Computed values

When a vacancy of F in CaF2 [Fm-3m] (net spin 0 μB at charge +1 and 1 μB at charge 0) is calculated with r²SCAN (remark: from an extrapolated curve; such barriers missed their lab check, and real ones can be far lower), the classical capture barrier from the configuration-coordinate curves (electron capture at charge +1) is 0.01 eV and the Marcus capture barrier (electron capture at charge +1) is 0.01 eV.

When Ti replacing Mg in MgO [Fm3̄m, No. 225] (M_tot = 1 μ_B at q = +1, M_tot = 2 μ_B at q = 0) is calculated with r²SCAN (remark: the carrier changes its orbital on the way; from an extrapolated curve; such barriers missed their lab check, and real ones can be far lower), the classical capture barrier from the configuration-coordinate curves (electron capture at charge +1) is 0.01 eV and the classical capture barrier from the configuration-coordinate curves (hole capture at charge 0) is 1.76 eV.

When a vacant Ti site in anatase TiO₂ [I4₁/amd, No. 141] (total magnetization (μB): 2 for q = 0, 1 for q = -1, metastable minimum for q = 0) is calculated with HSE (remark: one charge is never the lowest (negative U); one vibration describes it poorly; the host also self-traps holes; from an extrapolated curve; such barriers missed their lab check, and real ones can be far lower), the classical capture barrier from the configuration-coordinate curves (hole capture at charge -1) is 0.02 eV and the Marcus capture barrier (hole capture at charge -1) is 0.04 eV.

We ran r²SCAN on a defect pair of Ti replacing Ga and a vacant O site in beta-Ga₂O₃ [C2/m, No. 12] (Ga site: 6-fold O coordination, mean distance 2.00 Å, O site: 4-fold Ga coordination, mean distance 2.01 Å, net moment 1 μB (q = +2) and 0 μB (q = +1), metastable geometry for q = +1) (remark: one charge is never the lowest (negative U); it has rearranged away from the named sites; the pair isn't bound at some charges; one vibration describes it poorly; from an extrapolated curve; such barriers missed their lab check, and real ones can be far lower) and found that its classical capture barrier from the configuration-coordinate curves (electron capture at charge +2) is 0.44 eV.

We ran HISS on a vacant Ge site in quartz-type GeO₂ (total magnetization (μB): 0 for q = 0, 1 for q = -1, metastable minimum for q = 0) (remark: a lower electronic state was found; it has rearranged away from the named sites; one charge is never the lowest (negative U); one vibration describes it poorly; the carrier changes its orbital on the way; from an extrapolated curve; such barriers missed their lab check, and real ones can be far lower) and found that its classical capture barrier from the configuration-coordinate curves (electron capture at charge 0) is 1.05 eV, its Marcus capture barrier (electron capture at charge 0) is 0.20 eV and its Marcus capture barrier (hole capture at charge -1) is 0.06 eV.

We ran HSE on a vacant O site in alpha-SnO (M_tot = 0 μ_B at q = +2, M_tot = 1 μ_B at q = +1) (remark: one charge is never the lowest (negative U); the carrier changes its orbital on the way; such barriers missed their lab check, and real ones can be far lower) and found that its classical capture barrier from the configuration-coordinate curves (hole capture at charge +1) is 0.04 eV.

We ran DD-r²SCAN on a defect pair of Hf replacing In and the O self-interstitial in InGaZnO₄ [P2/m, No. 10] (ordered-cation cell, In site, coordination number 6 (O), d_avg = 2.19 Å, M = 1 μB (q = 0), M = 0 μB (q = -1)) (remark: one charge is never the lowest (negative U); such barriers missed their lab check, and real ones can be far lower) and found that its classical capture barrier from the configuration-coordinate curves (electron capture at charge 0) is 0.05 eV, its Marcus capture barrier (electron capture at charge 0) is 0.03 eV, its classical capture barrier from the configuration-coordinate curves (hole capture at charge -1) is 0.65 eV and its Marcus capture barrier (hole capture at charge -1) is 0.26 eV.

When a defect pair of Al replacing Si and Sn replacing Si in quartz (SiO₂) [P3₂21, No. 154] (M_tot = 1 μ_B at q = 0, M_tot = 0 μ_B at q = -1) is calculated with HSE (remark: the pair isn't bound at some charges; from an extrapolated curve; such barriers missed their lab check, and real ones can be far lower), the classical capture barrier from the configuration-coordinate curves (hole capture at charge -1) is 0.15 eV.

When a defect pair of substitutional P and substitutional P in diamond-cubic Ge (M_tot = 0 μ_B at q = +2, M_tot = 1 μ_B at q = +1) is calculated with DD-r²SCAN (remark: the pair isn't bound at some charges; such barriers missed their lab check, and real ones can be far lower), the classical capture barrier from the configuration-coordinate curves (hole capture at charge +1) is 0.06 eV.

When a defect pair of Nb replacing Hf and the H interstitial in monoclinic HfO₂ (total magnetization (μB): 0 for q = +2, 1 for q = +1, metastable minimum for q = +1) is calculated with HSE (remark: the pair isn't bound at some charges; the host also self-traps holes; such barriers missed their lab check, and real ones can be far lower), the classical capture barrier from the configuration-coordinate curves (hole capture at charge +1) is 2.13 eV and the Marcus capture barrier (hole capture at charge +1) is 1.92 eV.

We ran r²SCAN on a defect pair of antisite C on the Si sublattice and Mg replacing Si in 4H-SiC (both defects at cubic (k) sites of the Si sublattice, net magnetic moment 1 μB when the charge is -1 and 0 μB when it is -2) (remark: such barriers missed their lab check, and real ones can be far lower) and found that its classical capture barrier from the configuration-coordinate curves (electron capture at charge -1) is 0.55 eV and its Marcus capture barrier (electron capture at charge -1) is 0.75 eV.

We ran DD-r²SCAN on Hg replacing Al in sapphire (Al₂O₃) (M_tot = 2 μ_B at q = +1, M_tot = 1 μ_B at q = 0) (remark: such barriers missed their lab check, and real ones can be far lower) and found that its classical capture barrier from the configuration-coordinate curves (hole capture at charge 0) is 0.57 eV and its Marcus capture barrier (hole capture at charge 0) is 0.41 eV.

We ran HISS on a defect pair of Ga replacing Al and a vacant N site in wurtzite AlN (M_tot = 0 μ_B at q = +1, M_tot = 1 μ_B at q = 0) (remark: from an extrapolated curve; such barriers missed their lab check, and real ones can be far lower) and found that its classical capture barrier from the configuration-coordinate curves (electron capture at charge +1) is 0.32 eV.

When a vacancy of Si next to interstitial H in β-Si3N4 [P63/m] (net spin 0 μB at charge -1 and 1 μB at charge -2, in a metastable form at charge -2) is calculated with HSE (remark: a lower electronic state was found; one charge is never the lowest (negative U); one vibration describes it poorly; such barriers missed their lab check, and real ones can be far lower), the classical capture barrier from the configuration-coordinate curves (hole capture at charge -2) is 0.03 eV and the Marcus capture barrier (hole capture at charge -2) is 0.00 eV.

When a defect pair of Sn replacing In and a vacant In site in cubic In₂O₃ (on In bonded to 6 O at 2.18 Å on average and In bonded to 6 O at 2.19 Å on average, magnetization 1 μB per cell at charge +1 and 0 μB per cell at charge 0) is calculated with HSE (remark: one charge is never the lowest (negative U); a lower electronic state was found; such barriers missed their lab check, and real ones can be far lower), the classical capture barrier from the configuration-coordinate curves (electron capture at charge +1) is 0.10 eV and the Marcus capture barrier (electron capture at charge +1) is 0.09 eV.

We ran HSE on a defect pair of C replacing As and a vacant As site in cubic GaAs (total magnetization (μB): 0 for q = 0, 1 for q = -1, metastable minimum for q = 0) (remark: one charge is never the lowest (negative U); such barriers missed their lab check, and real ones can be far lower) and found that its classical capture barrier from the configuration-coordinate curves (electron capture at charge 0) is 0.03 eV, its Marcus capture barrier (electron capture at charge 0) is 0.02 eV and its Marcus capture barrier (hole capture at charge -1) is 0.29 eV.